formula & space group & functional & result \\
\hline
NpLi3Se4 & P2/c & r²SCAN & sizes of spin moments (with spin-orbit coupling, Np) 2.39 μB; sizes of spin moments (with spin-orbit coupling, Se) 0.12 μB \\
Ce2Ir4GeSi3 & P-4m2 & r²SCAN & sizes of spin moments (with spin-orbit coupling, Ce) 0.64 μB \\